DFT results

When a free film of layered hexagonal (P63/mmc) ZnO (bare, from bulk and surface energies alone) is calculated with one-shot HSE06 on r2SCAN+rVV10 orbitals and geometries (remark: the same calculation in r2SCAN+rVV10 missed its lab check; rough under about 2 nm), the thickness below which it is more stable than the wurtzite (P63mc) phase (at that phase's density) is 1.4 nm.